Calculated properties

According to DFT-r2SCAN, the (001) facet of Ru2Ge (Pnma) has a surface energy of 2.03 J/m².
According to DFT-r2SCAN, the (2-11) facet of Zr7O11N2 (P1) has a surface energy of 1.20 J/m².